DFT results

[r2SCAN] NaBa3PaO6 (R-3c): root-mean-square displacement of Na along one axis at 298 K = 0.132 Å, root-mean-square displacement of Ba along one axis at 298 K = 0.091 Å, root-mean-square displacement of Pa along one axis at 298 K = 0.069 Å, root-mean-square displacement of O along one axis at 298 K = 0.115 Å
[r2SCAN + spin-orbit coupling] Ag5(PO4)Se (P4/nmm), electrons (remark: The undoped crystal's own electrons and holes change the coefficient by 10 μV/K or more up to 10¹⁸ per cm³ at 600 K and up to 10¹⁹ at 900 K, and the second set's often at heavier doping and lower temperature too. Those values hang on the gap, and on giving electrons and holes the same relaxation time. r2SCAN usually makes a gap too narrow. HSE06 gives these bands a gap of 1.34 eV): S (600 K, doping 1e+18 cm⁻³) = -417 μV K⁻¹, S (600 K, doping 1e+19 cm⁻³) = -239 μV K⁻¹, S (600 K, doping 1e+20 cm⁻³) = -91 μV K⁻¹
[r2SCAN + spin-orbit coupling] BiTeI (P3m1), electrons (remark: The undoped crystal's own electrons and holes change the coefficient by 10 μV/K or more up to 10¹⁸ per cm³ at 600 K and up to 10¹⁹ at 900 K, and the second set's often at heavier doping and lower temperature too. Those values hang on the gap, and on giving electrons and holes the same relaxation time. r2SCAN usually makes a gap too narrow. HSE06 gives these bands a gap of 0.44 eV): maximum power factor per unit relaxation time (PF/τ) for Seebeck magnitudes ≥ 100 μV/K at 600 K = 8.6 ×10¹⁰ W/(m K² s)
[r2SCAN + spin-orbit coupling] NaAl(PO4)F (C2/c), conduction-band electrons: S (300 K, doping 1e+18 cm⁻³) = -399 μV K⁻¹, S (300 K, doping 1e+19 cm⁻³) = -209 μV K⁻¹, S (300 K, doping 1e+20 cm⁻³) = -66 μV K⁻¹
[r2SCAN] Na2BaAl4Si4O16 (Iba2), at T = 600 K: cubic force at classical thermal amplitudes (% of harmonic) = 20, 4ph percentage of the scattering rate of heat-carrying modes = 22, off-diagonal contribution to lattice thermal conductivity in percent = 57
[r2SCAN+rVV10] K4CdCl6 (tetrapotassium cadmium hexachloride) (R-3c) (remark: without LO-TO splitting): highest phonon wavenumber at q = 0 (without LO–TO splitting) = 234 cm⁻¹
[r2SCAN + spin-orbit coupling] Ga2S3 (digallium trisulfide) (Cm), conduction-band electrons: S (900 K, doping 1e+18 cm⁻³) = -636 μV K⁻¹, S (900 K, doping 1e+19 cm⁻³) = -439 μV K⁻¹, S (900 K, doping 1e+20 cm⁻³) = -254 μV K⁻¹, S (900 K, doping 1e+21 cm⁻³) = -104 μV K⁻¹
[r2SCAN+U and HSE06] NiAlW2O8 (P1): low-frequency dielectric constant = 17.5